First-principles data

| crystal | functional | remark | rate per path of hopping along the step's foot (25 °C) [s⁻¹] | rate per path of hopping along the step's foot (100 °C) [s⁻¹] | rate per path of hopping along the step's foot (250 °C) [s⁻¹] | rate per path of hopping along the step's foot (400 °C) [s⁻¹] |
|---|---|---|---|---|---|---|
| a single Pt adatom at a close-packed step of Mo(110) | transition-state theory on PBEsol with r²SCAN+rVV10's prefactor | the same calculation in r2SCAN+rVV10 missed its lab check on barriers | 14000 | 580000 | 4.1e+07 | 4.4e+08 |
| Rh/Rh(111), single adatom at a B-type step with alternating Rh and Ag edge atoms | transition-state theory on PBEsol | the same calculation in r2SCAN+rVV10 missed its lab check on barriers; the adatom is metastable, as it's lower once it enters or rearranges the surface; the added element's arrangement is assumed | 3.0 | 720 | 370000 | 1.2e+07 |
| a single W adatom at an A step (with a square microfacet) of Ru(0001) | transition-state theory on r²SCAN+rVV10 with PBEsol's prefactor | this method missed its lab check on barriers; the adatom is metastable, as it's lower once it enters or rearranges the surface; the slab's magnetism may be an artefact | 6.3e-09 | 9.3e-05 | 5.2 | 2200 |
| single Al adatom at an Si-substituted A-type step of Al(111), with every second edge atom replaced by Si | transition-state theory on r²SCAN+rVV10 | this method missed its lab check on barriers; the adatom is metastable, as it's lower once it enters or rearranges the surface; the added element's arrangement is assumed | 15000 | 820000 | 8e+07 | 1e+09 |